Simulation summary

Formula & Space group & Functional & ρ [g/cc] & Signed distance to the hull of all other phases (positive above) [meV/atom] & E$_{coh}$ [eV/atom] & DOS at E$_{F}$ [per eV per atom] & lab value \\
\hline
ZrTe$_{5}$ & No. 63 & r²SCAN+rVV10 & 5.95 & -19 & 3.66 & 0.03 & density = 6.079 g/cm³ (298 K, pycnometry) \\